Calculated properties

We ran binary-encounter-Bethe (BEB) theory on G0W0 levels//ωB97X-D3(BJ) on gaseous ZrCp(OH) (name: (cyclopentadienyl)(hydroxo)zirconium) (remark: not checked against measurements) and found that its maximum total ionisation cross section by electron impact is 20.6 Å² and its electron energy E$_{max}$ at peak ionization cross section is 68 eV.
We ran r2SCAN+rVV10 on a surface Hf atom (bonded to 3 O and 4 F, and to F of the adsorbate; 2.2 Å below the adsorbate-free surface's top heavy atom) beside intact adsorbed SiF4 on fluorinated monoclinic HfO$_2$($\bar{1}$11) surface (18.3 F/nm²) (adsorbed at a surface density of 0.76 × 10¹⁴ per cm²) (remark: the surface is metastable, as it has a lower form) and found that its minimum Hf–O bond length is 1.96 Å, its longest Hf-O bond distance is 2.25 Å, its minimum Hf–F bond length is 2.03 Å, its longest Hf-F bond distance is 2.36 Å and its bond length between surface Hf and adsorbate F is 2.64 Å.
We ran ωB97M-V with measured sublimation enthalpies and rev-vdW-DF2's formation energy of the solid on the reaction 2 NiCp(NO)(g) + 15/2 Al(CH3)2Cl(g) → Ni2Al3(s) + 2 AlCp(g) + 5/2 AlCl3(g) + 2 CO(g) + 3 H2(g) + N2(g) + 13 CH3(g) (remark: this method missed its lab check) and found that its ΔH$_r$ at 298 K is 17.76 eV.
When Fe migration by the vacancy mechanism in Ni2Si (Pnma) (on Ni's site, paired with a vacancy of Ni, axes b < a < c, rich limits set by the pure elements or spontaneous vacancies, ignoring other compounds) is calculated with optB86b-vdW on r2SCAN geometries (remark: the same calculation in r2SCAN missed its lab check; diffusion in real samples may be far faster), the activation energy of diffusion with equilibrium vacancies, Ni-rich is 2.40 eV and the activation energy of diffusion with equilibrium vacancies, Si-rich is 1.60 eV.
When an O atom (bonded to 1 In, 1 Ga and 1 Zn; 2.36 Å from the defect) at an O vacancy (charge +2; the missing O was bonded to 2 In and 1 Ga; nearest metals Ga at 2.1 Å, In at 2.2 Å, In at 2.3 Å, In at 3.2 Å and Zn at 3.3 Å) in non-crystalline In–Ga–Zn oxide with [In]:[Ga]:[Zn] = 3:1:1 is calculated with r2SCAN meta-GGA (remark: not checked against measurements; a learned potential made the glass; includes a lasting rearrangement of the glass; without the cell's charged background, about 0.2 eV higher per unit of positive charge; with the core hole its sign may differ), the initial-state contribution to the O 1s binding energy shift from the average over O atoms in the defect-free film is 0.41 eV and the O 1s BE shift (initial state only, same atom, defective minus pristine) is 0.25 eV.
When a single Ti adatom on Mo(110) under 3% of biaxial compression is calculated with r2SCAN+rVV10 (remark: this method missed its lab check on metal adatoms), the adatom binding energy relative to the free atom (negative = bound) is -4.830 eV.
We ran harmonic transition-state theory on r2SCAN+rVV10//rev-vdW-DF2 on dissociation of adsorbed CH$_3$OH into CH$_3$O* and H* on Al-terminated NiAl(100) (remark: the same calculation in rev-vdW-DF2 missed its lab check on barriers) and found that its log10 of the rate constant of the forward reaction in s⁻¹ at 200 °C is 11.1, its log10 of the rate constant of the forward reaction in s⁻¹ at 300 °C is 11.4, its log10 of the rate constant of the forward reaction in s⁻¹ at 400 °C is 11.6, its log10 of the reverse rate constant in s⁻¹ at 300 °C, per site at unit coverages is -2.8 and its log10 of the reactive uptake coefficient per gas-surface collision at T = 300 °C is 0.0.
We ran r2SCAN meta-GGA on Ni substituting for Ru at the metastable form of the coincidence interface of RuAl(110) with O-terminated α-quartz SiO$_2$(0001) (ground-state solute site, one solute per 1.26 nm² of interface, lattice-matched at 10:6 surface cells with a 0° twist, SiO$_2$ strained by 1.1% and -1%) (remark: an idealized interface, with no sites tried inside the SiO2; the partner has distorted; the clean interface may be only metastable; the host has moments that may be an artifact; the interface was relaxed in a higher electronic state) and found that its Voronoi volume of the Ni solute is 16.3 Å3.
When $\mathrm{Rh_{Sc}}$ in C-type Sc$_2$O$_3$ (at the 8a Wyckoff position with 6 O nearest neighbours, average distance 2.12 Å) is calculated with HSE06 hybrid DFT (remark: a charge may not be stable; the carriers may be the host's own; a further charge may be stable), the highest stable defect charge state is 4 e.
When the band of the symmetric Hf-C stretch of CH bonded to two C and Hf (mixed with the skeletal bend at Hf bonded to five C and three O; one mode per cell) at the reacting site after the step O-Hf(C5H5)(NMe2)(OH)* + H2O → O-Hf(C5H5)(OH)2* + HNMe2 (earlier: HfCp(NMe2)3 binds at O-H and loses NMe2 as HNMe2, then H2O replaces the grafted group's NMe2 with OH, releasing HNMe2) on α-cristobalite SiO$_2$(101) surface with 4.9 single silanol groups per nm² (A$_{cell}$ = 1.6 nm²) is calculated with rev-vdW-DF2 (remark: the product may have lower forms), the d$_{avg}$ of the bonds involved in the stretching mode is 2.511 Å.
When a C atom (in C2H3O2; bonded to 3 H and C) of reacted acetic acid (split into C2H3O2 (on Zn) and H (on F)) on fluorinated wurtzite ZnO(0001), with 5.6 bridging F per nm² (adsorbed at a surface density of 0.92 × 10¹⁴ per cm²) is calculated with r2SCAN ΔSCF on r2SCAN+rVV10 geometries (remark: its lab check passed, but had no case like this; the slab has an unscreened polarization field; the slab's own field lowers the top's lines by roughly 0.2 eV against the substrate's; other products may be lower), the binding energy E$_b$ of the carbon 1s level with respect to the vacuum level of the surface without adsorbates (calibrated to one measured line) is 290.60 eV.
When an O atom (bonded to 3 In and 1 Zn; to 2 In, 1 Ga and 1 Zn without the defect; 3.72 Å from the defect) at interstitial H (charge +1; as a hydroxyl; nearest metals Zn at 2.4 Å, Zn at 2.5 Å, Zn at 2.7 Å, Zn at 2.8 Å and Ga at 3.1 Å) in non-crystalline In–Ga–Zn oxide with [In]:[Ga]:[Zn] = 3:1:2 is calculated with LAK on r2SCAN geometries (remark: such values missed their lab check; a learned potential made the glass), the ¹⁷O C_Q is 3.18 MHz.
We ran HSE06 at r2SCAN's lattice on Na on Sr's site next to interstitial H in tetragonal SrTiO3 (I4/mcm) (charge 0, C1 but nearly Cs symmetry, local vibrational mode: the only one, mainly a stretch of O-H) (remark: the perfect host has unstable modes in r2SCAN) and found that its harm. freq. is 3820 cm-1.
When the gas-phase protolysis Co(tmeda)Cl2 + H2O2 → Co(tmeda)(OOH)Cl + HCl (tmeda: tetramethylethylenediamine) is calculated with PW6B95-D3(BJ)//ωB97X-D3(BJ) (remark: the same calculation in ωB97M-V missed its lab check on transition metals' reaction enthalpies), the enthalpy of reaction at 298 K is 69.9 kJ mol⁻¹.
When an O atom (bonded to 1 In and 3 Zn; 3.14 Å from the defect) at interstitial H (charge -1; as H on metal; nearest metals Zn at 1.6 Å, Zn at 1.9 Å, In at 2.0 Å, Zn at 2.2 Å and In at 3.4 Å) in non-crystalline In–Ga–Zn oxide with [In]:[Ga]:[Zn] = 5:1:6 is calculated with r2SCAN meta-GGA (remark: such values missed their lab check; a learned potential made the glass; usually not the lowest form at this charge; the sign means little, as η is near 1), the ¹⁷O C_Q is -1.86 MHz and the electric-field-gradient (EFG) asymmetry η is 0.92.
When $\mathrm{H_{i}}$–$\mathrm{Ca_{Zr}}$ in baddeleyite (ZrO$_2$) (charge -1, atom: O with 1 H at 0.99 Å, 2 Zr at 2.11 to 2.25 Å and 1 Ca at 2.31 Å, 1.0 Å from the defect) is calculated with HSE06 ΔSCF on r2SCAN geometries (remark: such values missed their lab check), the oxygen 1s core-electron binding energy minus its value at the same site in the defect-free lattice is 1.41 eV and the O 1s XPS chemical shift vs. the mean of all oxygen sites in the defect-free crystal is 1.16 eV.